DFT results

| formula | observed | theory | remark | result |
|---|---|---|---|---|
| CaMoO4(001) covered by monoclinic BiVO4(010) | - | r²SCAN+rVV10 with HSE06 band edges | - | valence band offset (BiVO4 relative to CaMoO4) 0.929 eV; conduction band offset (BiVO4 relative to CaMoO4) -0.752 eV |
| Ta2Se3(10-1)/TaO2(100) interface | - | r²SCAN+rVV10 | - | work of separation per unit area 0.497 J m-2; shortest interatomic distance across the interface 2.30 Å; work function of Ta2Se3 minus that of TaO2 -0.0307 eV |
| NaInS2(10-14) covered by SiGe(110) | - | r²SCAN+rVV10 with HSE06 band edges | - | valence band offset (SiGe relative to NaInS2) 2.79 eV; conduction band offset (SiGe relative to NaInS2) 0.992 eV |
| Ba2PbO4(112)/InSe(0001) (P63/mmc) interface | - | r²SCAN+rVV10 | - | work of separation per unit area 0.278 J m-2; shortest interatomic distance across the interface 3.05 Å; dipole potential step across the interface -0.227 eV |
| KBr(110) (rock salt type)/Al(111) interface | - | r²SCAN+rVV10 | this method failed a lab check: a work of adhesion's change between two substrates | interface separation energy 0.310 J m-2; adhesion work (no more than twice the surface energy of the metal) 0.312 J m-2; contact angle 134 deg |
| Pmmn CuTe(001) on Cmc21 Bi2GeO5(100), fit 2 | - | r²SCAN+rVV10 | this method failed a lab check: work of separation | work of separation per unit area 0.292 J m-2 |
| Pm-3m ScAl3(100) on P42/mnm MgH2(100) | - | r²SCAN+rVV10 with HSE06 band edges | this method failed a lab check: a barrier's change between two metals on one substrate | electron Schottky barrier 1.38 eV; hole Schottky barrier 3.50 eV |
| HfIr3(100)/LaN(100) interface | - | r²SCAN+rVV10 | - | shortest interatomic distance across the interface 2.10 Å; dipole potential step across the interface 2.78 eV |
| SrCN2(01-12)/Ba2ZnAs2(010) interface | - | r²SCAN+rVV10 | - | work of separation per unit area 0.553 J m-2; shortest interatomic distance across the interface 2.80 Å; dipole potential step across the interface -0.192 eV |
| Al(100)/AlAs(100) interface, coincidence cell 2 | - | r²SCAN+rVV10 | - | shortest interatomic distance across the interface 2.60 Å; dipole potential step across the interface -0.369 eV |
| film of In on GaAs(100) | In on GaAs: Schottky barrier for electrons 0.82 eV (300 K), Schottky barrier for holes 0.55 eV (single crystal, (110) face, in situ cleaved, p-type, UPS) | r²SCAN with HSE06 band edges | this method failed a lab check: a barrier's change between two contacts on one III–V crystal; this method failed a lab check: a barrier's change between two nitrides or other such compounds on Si or Ge | electron Schottky barrier 0.849 eV; hole Schottky barrier 0.376 eV |
| Ag(111)/NdAlO3(11-20) interface | - | r²SCAN+rVV10 | - | shortest interatomic distance across the interface 2.33 Å; dipole potential step across the interface 0.547 eV |
| Pnma Sr2Sn(100) on Pbcn Rh2O3(100) | - | r²SCAN+rVV10 | - | work of separation per unit area 2.38 J m-2; shortest interatomic distance across the interface 2.27 Å; dipole potential step across the interface -2.24 eV |
| R-3m Ba2NF(01-12) on P-3m1 SrMg2Bi2(0001), fit 2 | - | r²SCAN+rVV10 | - | work of separation per unit area 0.733 J m-2; shortest interatomic distance across the interface 2.00 Å; dipole potential step across the interface -1.86 eV |
| BN on GeI2 | - | r²SCAN+rVV10 with HSE06 band edges | this method failed a lab check: barrier for holes | valence band offset (GeI2 relative to BN) 0.448 eV |
| I-4 ZnAl2Te4(100) on Pm-3m BaSnO3(100) | - | r²SCAN+rVV10 | - | work of separation per unit area 0.262 J m-2; shortest interatomic distance across the interface 3.05 Å; dipole potential step across the interface -0.716 eV |